Calculated properties

Within GGA-PBEsol, Ba₄P₂FCl (C2/m) ((010) in-plane biaxial strain of +1%) is found to have a strain energy per atom of 0.900 meV atom⁻¹ and an avg. in-plane stress (+ = tension) of 0.503 GPa. Within GGA-PBEsol, ordered Ni₂Ge₀.₂₅Si₀.₇₅ (Pm) (uniaxial strain ε = -3.6% along [001]) (remark: doubtful) is found to have a strain energy per atom of 11.01 meV atom⁻¹ and a tension-positive uniaxial stress of -9.334 GPa. Within MACE-MPA-0 (machine-learned potential), HfZrO4 (C2/m) (-0.5% biaxial strain in the (010) plane) is found to have a strain energy per atom of 0.640 meV atom⁻¹ and an avg. in-plane stress (+ = tension) of -1.845 GPa. Within PET-MAD-S 1.6 (machine-learned potential), Ti₉Nb (P6̄m2) (+3% axial strain along [0001] at fixed cross-section) is found to have a strain energy per atom of 8.897 meV atom⁻¹ and a tension-positive uniaxial stress of 5.268 GPa. Within PET-OMat-S (machine-learned potential), RuCo₂Ni₂Si₁₀ (R3m) (uniaxial strain ε = -3% along [11̄00]) is found to have a strain energy per atom of 4.186 meV atom⁻¹ and a tension-positive uniaxial stress of -3.445 GPa. Within GGA-PBEsol, cubic ZnS (+0.75% [001]/[110] shear strain) is found to have a strain energy per atom of 0.170 meV atom⁻¹ and a shear stress of 0.367 GPa. Within rigid-ion Morse (force field), SnGe2SiO8 (P2/m) (+1% biaxial strain in the (001) plane, other dimensions held) is found to have a strain energy per atom of 3.678 meV atom⁻¹ and an avg. in-plane stress (+ = tension) of 5.915 GPa. Ir₃Ni₃Cd₈ (C2/m) ((010) in-plane biaxial strain of +0.8%) was studied in SevenNet-0 (machine-learned potential), where its strain energy per atom equals 0.724 meV atom⁻¹ and its avg. in-plane stress (+ = tension) equals 0.815 GPa. Within PET-OMAD-S (machine-learned potential), a sheet of ordered WSe₁.₅S₀.₅ (biaxial strain ε_∥ = +2.4%) is found to have a strain energy per atom of 16.73 meV atom⁻¹ and an average in-plane stress (tensile positive) of 3.520 N/m. Nb5C2N3 (R-3m) (+2.4% biaxial strain in the (0001) plane, other dimensions held) was studied in SevenNet-l3i5 (machine-learned potential), where its strain energy per atom equals 23.17 meV atom⁻¹ and its avg. in-plane stress (+ = tension) equals 13.25 GPa. Within GGA-PBE, rutile HfO₂ (P4₂/mnm) ((001) in-plane biaxial strain of +2%) is found to have a strain energy per atom of 10.67 meV atom⁻¹ and an avg. in-plane stress (+ = tension) of 6.821 GPa. Within PET-OMat-S (machine-learned potential), Sc₃Fe₂Si₃ (Cmcm) (+3.38% [100]/[010] shear strain) is found to have a strain energy per atom of 5.149 meV atom⁻¹ and a shear stress of 3.125 GPa. Within Tersoff (force field), GeSi5 (I-4m2) (-2.25% biaxial strain in the (001) plane) is found to have a strain energy per atom of 9.509 meV atom⁻¹ and an avg. in-plane stress (+ = tension) of -3.350 GPa. Within CHGNet 0.3.0 (machine-learned potential), HfNbCN (R3m) (uniaxial strain ε = -3% along [11̄00]) is found to have a strain energy per atom of 5.816 meV atom⁻¹ and a tension-positive uniaxial stress of -5.591 GPa. Within MACE-MPA-0+D3(BJ) (machine-learned potential), W3MoS2Se6 (Pm) (+4.5% uniaxial strain along [010]) is found to have a strain energy per atom of 22.38 meV atom⁻¹ and a tension-positive uniaxial stress of 7.455 GPa. Fe₄Co₃Ni (P4/mmm) (uniaxial strain ε = +1.5% along [110]) was studied in MACE-MPA-0 (machine-learned potential), where its strain energy per atom equals 0.946 meV atom⁻¹ and its tension-positive uniaxial stress equals 1.693 GPa.